With DD-PBE0 on HSE06 geometries, we obtain for the H–O complex (H_i–O_i) in A-La2O3 (charge 0, spin 1/2, about Cs symmetry, nucleus: La with 7 O at 2.30 to 3.00 Å and 1 H at 2.70 Å, 2.54 Å from the atom with the most spin, mean of 2 alike) (remark: this charge is never the stable one; the isotropic part lacks core polarization) an A_iso(¹³⁹La) of -23.8 MHz and an anisotropic ¹³⁹La hyperfine coupling constant b (A∥ = a + 2b) of -0.83 MHz.